{"formula": "Mg2Zn3", "sg": "Cmce", "xc": "r²SCAN", "interband part of Im ε(ω) at a photon energy of 0.5 eV": 86, "interband part of Im ε(ω) at a photon energy of 0.75 eV": 75, "interband part of Im ε(ω) at a photon energy of 1 eV": 62, "interband part of Im ε(ω) at a photon energy of 1.25 eV": 59, "interband part of Im ε(ω) at a photon energy of 1.5 eV": 45, "interband part of Im ε(ω) at a photon energy of 2 eV": 31}
{"formula": "hexagonal Y3CuAl5", "sg": "P-62m", "xc": "r²SCAN", "bulk modulus B [GPa]": 83}